Simulation summary

r2SCAN with HSE06 band edges run on NdEr3S6 (No. 11), point defect F(S), Wyckoff 2e, x = 0.48, y = 0.25, z = 0.11 (remark: further charges may be stable; 4f levels left out) finished: (+1/0) CTL above the VBM = 1.76 eV, (+1/0) CTL below the CBM = 0.04 eV
hybrid DFT (HSE06) run on Ba3HfF10 (No. 63), point defect S(F), 8g site at (0.16, 0.6, 0.25) (remark: further charges may be stable) finished: (+3/+2) CTL above the VBM = 2.71 eV, (+3/+2) CTL below the CBM = 6.24 eV, (+2/+1) CTL above the VBM = 2.79 eV, (+2/+1) CTL below the CBM = 6.16 eV, (+1/0) CTL above the VBM = 3.79 eV, (+1/0) CTL below the CBM = 5.16 eV